## Mg2HfZn9 (space group R-3m)
DFT-r2SCAN results
ρ × λ (worst axis): 23.5 ×10⁻¹⁶ Ω m²